Computed values

Within r2SCAN+rVV10 on rescaled r2SCAN geometries, chlorine trapped by the platinum vacancy in PtAl₂ (space group Fm3̄m) (nearest neighbors of Cl: 8 Al) (remark: not checked against measurements; the lowest interstitial has a host atom off its site, which may take a high barrier to reach; in the undisturbed crystal it would dissolve less, bind to vacancies much more strongly and perhaps move faster) is found to have a ZPE-uncorrected E_bind(Cl_i–vacancy) with attraction taken as positive of 2.14 eV and a Cl–vacancy binding energy (relative to interstitial Cl, positive for attraction, with r2SCAN ZPE correction) of 2.14 eV.